Formula & Case & Theory & Remark & Result \\
\hline
bcc W(110)/orthorhombic Ta$_3$N$_5$(110) & - & r2SCAN+rVV10 & this method failed a lab check: work of separation & work of separation per unit area 2.80 J/m^2 \\
crystalline ReTa gate electrode on amorphous ZrO$_2$, with 7 O/nm² at the interface & - & DFT-r2SCAN & a learned potential made the glass; this method failed its lab check & EWF 3.996 eV \\
P_Si at the C54-TiSi$_2$(010)/Si(001) interface & 1.35×10¹⁴ per cm² & DFT-HSE06 & a nearly equal site gives another shift; the contact is strongly strained; the reference site may not be converged; an idealized interface; the same calculation in r2SCAN failed its lab check & E(impurity at interface) − E(impurity in bulk Si) -1.03 eV; energy change on moving the dopant from bulk C54-phase TiSi$_2$ to the interface -0.16 eV; solution energy difference of the dopant, C54-TiSi$_2$ minus Si -0.87 eV \\
WC/3C-SiC(100) interface & - & DFT-r2SCAN & - & specific interface energy γ$_i$ 3.16 J/m^2 \\
tetragonal ZrAl$_3$(001) on β-ThCl$_4$(001) & - & r2SCAN+rVV10 with HSE06 band edges & this method failed a lab check: a barrier's change between two metals on one substrate & electron Schottky barrier 0.66 eV; hole Schottky barrier 4.41 eV \\
trigonal SnSe$_2$(0001)/rhombohedral KErS$_2$(0001) stack & - & r2SCAN+rVV10 with HSE06 band edges & 4f levels left out & hole barrier from SnSe$_2$ into KErS$_2$ -0.79 eV; electron barrier from KErS$_2$ into SnSe$_2$ -2.72 eV \\
TiNiGa/Ge(100) interface & - & r2SCAN with HSE06 band edges & this method failed its lab check & electron Schottky barrier 0.56 eV; hole Schottky barrier 0.09 eV \\
orthorhombic Sr$_2$PdO$_3$(001)/rhombohedral RbHoSe$_2$(0001) stack & - & r2SCAN+rVV10 with HSE06 band edges & 4f levels left out & hole barrier from Sr$_2$PdO$_3$ into RbHoSe$_2$ -1.33 eV; electron barrier from RbHoSe$_2$ into Sr$_2$PdO$_3$ -1.87 eV \\
tetragonal Ti$_5$Se$_4$(100)/cubic GaSb(110) & - & r2SCAN+rVV10 & - & shortest nearest-neighbor distance across the interface 2.66 Å; interface dipole potential step ΔV -1.16 eV \\
P63mc BeO(10-10) on Fd-3m Si(100) & - & r2SCAN+rVV10 & - & work of separation per unit interface area 0.93 J/m^2; distance between the closest film and substrate atoms 1.84 Å; interfacial dipole shift -1.41 eV \\
tetragonal ZnGa$_2$Se$_4$(100)/cubic AlAs(100) & - & r2SCAN+rVV10 & - & work of separation per unit area 1.15 J/m^2; shortest nearest-neighbor distance across the interface 2.34 Å; interface dipole potential step ΔV -0.20 eV \\
amorphous SiO$_2$/largely crystalline HfO$_2$ with an oxide layer whose cations are 50% C and 50% Y & - & DFT-r2SCAN & a learned potential made the glass & ΔV$_T$ -0.481 V; extra thickness 3.159 Å; E$_{form}$ per cation w.r.t. crystalline oxide -0.126 eV \\
Fm-3m La(111) on P63/mmc Zr2N2S(0001) & - & r2SCAN+rVV10 & this method failed a lab check: work of separation & work of separation per unit area 2.95 J/m^2 \\
amorphous Si$_{0.9}$Mg$_{0.1}$O$_{1.9}$/1L-MoS$_2$ heterojunction & - & dielectric-dependent PBE0 & a learned potential made the glass; this method failed its lab check & computed insulator band gap 8.866 eV \\
cubic Sc$_3$InN(111)/rhombohedral Sb$_2$TeSe$_2$(0001) & - & r2SCAN+rVV10 & - & shortest nearest-neighbor distance across the interface 2.67 Å \\
cubic CuBr(110)/tetragonal CuGaSe$_2$(110) stack & - & DFT-HSE06 & not checked against measurements & hole barrier from CuBr into CuGaSe$_2$ -0.15 eV; electron barrier from CuGaSe$_2$ into CuBr 0.66 eV \\
hexagonal InN(11$\bar{2}$0)/zircon-type TaBO$_4$(100) & - & r2SCAN+rVV10 & - & work of separation per unit area 1.12 J/m^2; shortest nearest-neighbor distance across the interface 2.09 Å; interface dipole potential step ΔV -0.88 eV \\
NiAl(110) on Ga2O3(010) (β-gallia structure) & - & r2SCAN+rVV10 & - & interfacial distance 1.97 Å \\
ScAl$_3$/diamond(100) interface & - & r2SCAN with HSE06 band edges & this method failed its lab check & electron Schottky barrier 3.87 eV; hole Schottky barrier 1.42 eV \\
Aem2 Ta3S2(010) on Pnma PdGe(011) & - & r2SCAN+rVV10 & - & work of separation per unit area 0.63 J/m^2; shortest nearest-neighbor distance across the interface 2.59 Å; work function difference (Ta$_3$S$_2$ minus PdGe) 0.27 eV \\
pyrite-type PdSb$_2$(100) on cubic Si(111) & - & r2SCAN+rVV10 with HSE06 band edges & this method failed a lab check: a barrier's change between two metals on one substrate & electron Schottky barrier 0.68 eV; hole Schottky barrier 0.44 eV \\
MgF$_2$(100)/RuAl(110) interface & - & r2SCAN+rVV10 with HSE06 band edges & - & electron Schottky barrier 2.85 eV \\
MAX-phase Ti$_2$GaN(0001)/HfO$_2$(010) [Pbca] & - & r2SCAN+rVV10 & this method failed a lab check: work of separation & work of separation per unit area 3.23 J/m^2 \\
amorphous Si0.9La0.1O1.42N0.35 on 4H-SiC & - & dielectric-dependent PBE0 & a learned potential made the glass & computed insulator band gap 6.970 eV \\
hexagonal Zr$_5$Al$_3$C(10$\bar{1}$0) on rhombohedral AgScO$_2$(0001) & - & r2SCAN+rVV10 with HSE06 band edges & this method failed a lab check: a barrier's change between two metals on one substrate & electron Schottky barrier 0.88 eV; hole Schottky barrier 2.64 eV \\
amorphous SiO2/largely crystalline HfO2 with an oxide layer of 75% Sm and 25% Ti & - & r2SCAN with HSE06's opening & a learned potential made the glass; 4f levels left out & computed slab band gap 4.574 eV \\
cubic ZrN(100)/orthorhombic GeS(100) & - & r2SCAN+rVV10 & - & shortest nearest-neighbor distance across the interface 2.75 Å; interface dipole potential step ΔV -1.61 eV \\
crystalline NbC gate electrode on amorphous HfO$_2$, with 7 O/nm² at the interface & - & DFT-r2SCAN & a learned potential made the glass & work function Φ of the detached electrode 5.476 eV \\
SrO-terminated SrTiO$_3$(001)/Sr(111) interface & - & r2SCAN+rVV10 with HSE06 band edges & - & electron Schottky barrier 0.14 eV \\
cubic GaSb(110)/tetragonal CuGaTe$_2$(110) stack & - & r2SCAN+rVV10 & - & hole barrier from GaSb into CuGaTe$_2$ 0.15 eV \\
Os(10$\bar{1}$0)/1L-BiOBr junction & - & r2SCAN+rVV10 with HSE06 band edges & this method failed a lab check: a barrier's change between two contacts, against spectra & hole Schottky barrier 3.483 eV \\
cubic FeNi$_3$(100)/tetragonal W$_5$Si$_3$(100) & - & r2SCAN+rVV10 & - & work of separation per unit area 3.68 J/m^2; shortest nearest-neighbor distance across the interface 2.39 Å; work function difference (FeNi$_3$ minus W$_5$Si$_3$) 0.47 eV \\